DFT results

Compound, Symmetry, System, Theory, Remark, "E_bind (> 0 attractive, < 0 repulsive) [eV]"
Mo, Im-3m, "N-S pair (interstitial N and S on Mo's site), 108-site supercell, 2.84 Å apart, sharing no host neighbours, N beside 5 Mo", r2SCAN meta-GGA, "not checked against measurements; the interaction reaches far, so further shells and periodic images may matter", 0.680
NiSi, Pnma, "pair of nitrogen atoms substituting for nickel in off-center positions, MnP structure type, 96-site cell, pair separation 3.50 Å (site separation 2.69 Å), no common host neighbour, each N with 3 Si and 1 Ni neighbours", r2SCAN meta-GGA, "not checked against measurements; may include binding to the vacancy beside N; the interaction reaches far, so further shells and periodic images may matter", -0.182